First-principles data

Sn3Si5Ge8 in R3m was studied in r²SCAN, where its formation energy equals 0.1 eV/atom.